crystal, symmetry, method, remark, calculated bandgap energy [eV]
EuPt2Si2, P4/nmm, r2SCAN meta-GGA, -, 0.00
LiVF6, R-3, HSE06 hybrid DFT, -, 5.08
Ti3PbO8, P-421m, HSE06 hybrid DFT, -, 2.79
dimagnesium carbide, Fm-3m, r2SCAN+rVV10, -, 1.08
TaRhBa2O6, P-3m1, HSE06 hybrid DFT, -, 4.08
BaLiSb, P63/mmc, r2SCAN+rVV10, -, 1.04
CsCl-type MgRh, Pm-3m, DFT (PBEsol), -, 0.00
cesium calcium phosphate, I-4, r2SCAN+rVV10, -, 4.53
Ce4H7N7, Cm, r2SCAN meta-GGA, -, 1.50
Ga2NpSi, P4/mmm, r2SCAN meta-GGA, -, 0.00
RbCuSe, P63/mmc, HSE06 hybrid DFT, -, 1.25
CuPdFe2Sb2, Pmma, r2SCAN meta-GGA, -, 0.00
ordered PtI1.5Cl0.5, P21/c, HSE06 hybrid DFT, -, 2.20
ThCr2Si2-type PrCo2Si2, I4/mmm, r2SCAN meta-GGA, 4f levels left out, 0.00
Na4Ru(NO2)6·H2O, C2/c, r2SCAN meta-GGA, -, 2.59
AlInCdTe4, I-4, HSE06+D3, -, 1.73